DFT results

Calculations on NiNbCl6 (space group P312) with r2SCAN+U yield a volume of 26.0 Å^3/atom.

With r²SCAN, we obtain for Cu7 La1 O12 (space group Im-3, #204) a calculated energy band gap of 0.38 eV.

With r2SCAN+rVV10, we obtain for Ag2 Br6 Ni1 (space group R-3, #148) a theoretical density of 5.45 g/cm³, an energy relative to competing phases of 43 meV/atom, an E_coh per atom of 2.63 eV per atom and an electronic DOS g(EF) of 0.68 per eV per atom.

Calculations on Mo1 O5 Tl4 (space group I-4, #82) with r²SCAN yield a theoretical density of 6.74 g/cm³, an energy relative to competing phases of 85 meV/atom and an E_coh per atom of 4.10 eV per atom.

Calculations on Cl4 Cu3 (space group P2_1/c, #14) with r²SCAN yield a volume of 20.7 Å^3/atom.

Calculations on tetradymite-type Bi2Te2Se with r2SCAN+D4 yield a formation energy per atom of -0.35 eV per atom. Measurements on Bi2Te2Se (R-3m) find a formation enthalpy of -112 kJ/mol.

With r2SCAN+U, we obtain for Fe1 O7 Sc1 Zn4 (space group R3m, #160) a formation energy per atom of -2.12 eV per atom.

With r²SCAN, we obtain for Mo1 V2 Zn1 (space group Fm-3m, #225) a formation energy per atom of -0.06 eV per atom.